RbCdYBr5Cl (P1), -1% uniaxial strain along [001]; DFT-r2SCAN; lowest optical phonon frequency at Γ (imaginary shown as negative) 32.13 1/cm; ε_∞ (isotropic average) 2.884; n_avg (long-wavelength limit, mean over directions) 1.698
L12 Pt3Ni; DFT-HSE06 (remark: doubtful: the run may have ended in a false, metastable or unconverged electronic or spin state); D(E) averaged from about 0.2 eV below to about 0.2 eV above E_F 0.744 states/eV per atom; spin polarization near E_F -43.38 %; maximum site-projected spin moment 1.328 Bohr magnetons
tetragonal V2W (I4/mmm, #139), on the lattice of Ta2W; MACE-MPA-0 (machine-learned potential) (remark: without LO-TO splitting); highest optical phonon frequency at Γ 153 1/cm
rhombohedral GaN (gallium mononitride) (R3m, #160), +1.6% biaxial strain in the (0001) plane; DFT-PBEsol; calculated VBM–CBM gap 1.5 eV; vs experiment: unstrained GaN (adamantine): band gap = 3.4 eV (300 K)
tetragonal Ru2Al3 (I4/mmm, #139), -2% uniaxial strain along [100]; r2SCAN-L; V/N 13 A^3/atom
trigonal Cd4SSeTe2 (P3m1, #156); DFT-PBEsol; bulk elastic modulus 47 GPa
GaAlN2 (R3m); r2SCAN+rVV10+SOC; calculated smallest direct gap 3.062 eV
orthorhombic ZnPt2In (Pmm2, #25), +0.5% biaxial strain in the (010) plane; rMS-RPBEl; V/N 16 A^3/atom
monoclinic TiGeP2O (Cc, #9); DFT-PBEsol (remark: doubtful: this method may have relaxed the cell to another structure than the given one); V/N 19 A^3/atom
tetragonal TiIrRhIn (I-4m2, #119); DFT-r2SCAN; unit-cell parameter a 4.220 angstrom; lattice constant c 7.001 angstrom; D_calc 12.20 g/cm^3; average nearest-neighbor distance 2.741 angstrom; minimum first-shell distance around Ti 2.741 angstrom; distance from Ti to its farthest first-shell neighbor 2.984 angstrom
Ti3WAl2 (P-3m1); PET-MAD-S 1.6 (machine-learned potential); bulk elastic modulus 139 GPa
monoclinic HfZr3SeTe7 (Pm, #6); rVV10; ΔH_f -0.9 eV per atom
Rb2Zn2OSe2 (C2/m); r2SCAN+D3(BJ); lowest optical phonon frequency at Γ (imaginary shown as negative) 73.67 1/cm; ε_∞ (isotropic average) 4.401; n_avg (long-wavelength limit, mean over directions) 2.098
Ti2AlN MAX phase; HSE12s; calculated VBM–CBM gap 0.0 eV; vs experiment: band gap = 0 eV (MAX phase, a metal, no gap)
orthorhombic Co4ZrTaSi4 (Cmmm, #65); DFT-r2SCAN; D_calc 8.019 g/cm^3; average nearest-neighbor distance 2.333 angstrom; unit-cell parameter a 5.167 angstrom; lattice parameter b 9.619 angstrom; lattice constant c 5.168 angstrom; mean Zr–neighbor distance (16 nearest neighbors) 2.929 angstrom
pyrite-type PbO2 (Pa-3), +1.5% shear strain between [110] and [001]; DFT-PBEsol; lowest optical phonon frequency at Γ (imaginary shown as negative) -37.16 1/cm